Y2AlC in R-3m by r2SCAN+SOC → mean atomic volume 21.9 Å³ per atom
Sc2Pt3Al in R-3m by rMS-RPBEl → mean atomic volume 16.9 Å³ per atom
In<sub>4</sub>CuIr in P4/mmm by PBEsol → mean atomic volume 20.8 Å³ per atom
Al<sub>7</sub>Ag in Fmmm by LDA → mean atomic volume 15.9 Å³ per atom